A complex of a vacant Lu site and interstitial C (Va_Lu–C_i) in orthorhombic LuSi (Cmcm, orthorhombic) (in a hole beside the vacant site) was studied in RPBE + defect scattering theory (remark: not checked against measurements; probably only metastable against splitting into two defects), where its direction-averaged residual resistivity per atomic percent in the dilute limit equals 76.4 μΩ cm per at.%.
The rearranged defect that replaces one Au with N in monoclinic AlAu (P21/m, monoclinic) (cell with β = 92°) was studied in r²SCAN + defect scattering theory (remark: not checked against measurements; less reliable, as a host atom has left its site), where its direction-averaged residual resistivity per atomic percent in the dilute limit equals 26.6 μΩ cm per at.%, its a-axis residual resistivity per atomic percent in the dilute limit equals 36.8 μΩ cm per at.%, its specific residual resistivity along the b axis (dilute limit) equals 27.4 μΩ cm per at.% and its c-axis residual resistivity per atomic percent in the dilute limit equals 15.7 μΩ cm per at.%.
Within r²SCAN + defect scattering theory, a complex of a vacant Ti site and interstitial B (Va_Ti–B_i) in orthorhombic Si2Ti (Fddd, orthorhombic) (in a hole beside the vacant site, with a the shortest axis and c the longest) (remark: not checked against measurements; another form has nearly the same energy) is found to have a direction-averaged residual resistivity per atomic percent in the dilute limit of 35.2 μΩ cm per at.%, an a-axis residual resistivity per atomic percent in the dilute limit of 34.9 μΩ cm per at.%, a specific residual resistivity along the b axis (dilute limit) of 32.0 μΩ cm per at.% and a c-axis residual resistivity per atomic percent in the dilute limit of 38.8 μΩ cm per at.%.
Within RPBE + defect scattering theory, a complex of a vacant Al site and interstitial O (Va_Al–O_i) in hexagonal Al5W (P6322, hexagonal) (vacancy on the 2d Al site, in a hole beside the vacant site) (remark: not checked against measurements; only the initial slope, as a whole at.% may add far less; probably only metastable against splitting into two defects) is found to have a direction-averaged residual resistivity per atomic percent in the dilute limit of 53.6 μΩ cm per at.%.